First-principles data

formula; symmetry; system; method; remark; result
the gas-phase dissociation CH2F → CHF + H; -; -; PBE0-D3(BJ)//ωB97X-D3(BJ); not checked against measurements; ΔE_diss(0 K) 4.24 eV
an isolated pair of neutral Na and Cs atoms; -; lowest electronic state found, classical scattering by the repulsive part of the potential, Na striking Cs at rest, by laboratory energy; scalar-relativistic r²SCAN; not checked against measurements; "elastic stopping cross section at 117 eV 117 eV Å²; elastic stopping cross section at 352 eV 201 eV Å²; elastic stopping cross section at 1173 eV 335 eV Å²"
amorphous In-Zn oxide (In:Zn = 1:1); -; "O atom (of a hydroxyl; neighbours Zn at 2.06 Å (which has 4 O), In at 2.28 Å (6 O), In at 2.29 Å (6 O); H at 0.972 Å; 0.97 Å from the defect) at interstitial H (charge +1; as a hydroxyl; nearest metals Zn at 2.5 Å, In at 2.6 Å, In at 2.6 Å, Zn at 2.6 Å and Zn at 2.9 Å)"; HSE06 on r²SCAN geometries; "such values missed their lab check; a learned potential made the glass; includes a lasting rearrangement of the glass"; "¹⁷O quadrupolar coupling constant C_Q -5.58 MHz; η (EFG) 0.33"
*CHCHC → *CCHC + *H on Al3Ti(110) (Al-terminated); -; -; r²SCAN+rVV10//rev-vdW-DF2; the same calculation in rev-vdW-DF2 missed its lab check; activation energy from the adsorbed reactant 1.17 eV
gas-phase ion-pair formation e⁻ + BEt3 → BEt2⁺ + C2H5⁻ + e⁻; -; -; ωB97M-V//ωB97X-D3(BJ); not checked against measurements; 0 K thermochemical limit for the reaction 10.30 eV
Al3Ru2; #139; random distribution of Al on the Ru sublattice, defect-to-lattice-site ratio 6.0:100, corresponding to 15% of the ruthenium positions; DFT (PBEsol); -; Fermi-level DOS per atom 0.30 states/(eV atom)
SiN(CH3)2 adsorbed on Si-terminated ZrSi2(021) (axes c < a < b); -; -; RPBE//rev-vdW-DF2; the same calculation in rev-vdW-DF2 missed its lab check; formation energy relative to CH4(g), NH3(g), SiH4(g) and H2(g) 1.42 eV
hcp Re (21-32) twin boundary; -; -; PBEsol + SOC + Landauer transport; the same calculation in r2SCAN missed its lab check; "Sharvin-corrected specific resistance 1.44 fΩ m²; 1 − T̄ (T̄ = mean electron transmission probability) 58.1 %; Landauer conductance divided by cross-sectional area 0.4039 ×10¹⁵ S/m²"
acidic Sc–N hydrolysis (cluster: Sc(OH)2(H2O)-NHSc(OH)2(H2O), model for: ScN, etchant: aq. H3O⁺); -; hydrolytic pathway, 1 M etchant, 3 added explicit waters; r²SCAN-D4/SMD//B3LYP-D4; "this method missed its lab check; the metal has fewer neighbors than in many solids, so may react far more easily than its film; the metal may hold too few waters; ωB97M-V's barriers on metals are below measured ones; forms with a further bridge, which can be much lower, were left out"; "ΔG‡(25 °C, largest rise from reactants or any earlier minimum) 51.5 kJ mol⁻¹; log10 of the reaction rate per bond in 1/s from the Eyring equation at 25 °C with 1 M etchant 3.8"
Ru(EtCp)2 adsorbed on Ru(0001) precovered with 1.3 (EtCp) per nm²; -; 1.59 nm² of surface per periodic cell; rev-vdW-DF2; -; "total net Bader charge summed over the adsorbate atoms -0.09 e; work function change upon adsorption, ΔΦ -0.61 eV; harmonic ν_max of the adsorbate 3145 cm^-1"
GaInZnO4; #160; substitutional N on the O site, 3a site, CN = 3 (Ga), d_avg = 1.91 Å; r²SCAN with HSE06 band edges; "the host's gap may be too narrow; the carriers probably lie mostly on the host's atoms; this method missed its lab check"; "(−/0) level relative to the valence band maximum 2.38 eV; (−/0) level's depth below the conduction band minimum 0.65 eV"
Σ29 (423)[11-2] symmetric tilt grain boundary in bcc W; -; -; RPBE; not checked against measurements; work of separation 4.44 J/m²